Computed values

(2,4-dimethylpentadienyl)(ethylcyclopentadienyl)ruthenium adsorbed on bare β-Mo2N(001) (adsorbed as the whole molecule, 0.69 per square nanometre) was studied in r2SCAN+rVV10 (remark: partly dissociated, with a bond stretched by over 18%; the surface is metastable, as it has a lower form), where its minimum Ru-Mo distance between adsorbate Ru and surface Mo equals 2.78 Å, its minimum C-Mo distance between adsorbate C and surface Mo equals 2.25 Å, its minimum H-Mo distance between adsorbate H and surface Mo equals 2.05 Å, its minimum Ru-N distance between adsorbate Ru and surface N equals 2.02 Å, its largest Ru-C bond length change upon adsorption equals 1.310 Å and its largest C-H bond length change upon adsorption equals 0.059 Å.
Within rev-vdW-DF2, RuCp2/Mo(110) (clean surface) (adsorbed as the whole molecule, 0.89 per square nanometre) (remark: partly dissociated, with a bond stretched by over 18%) is found to have a minimum Ru-Mo distance between adsorbate Ru and surface Mo of 2.44 Å.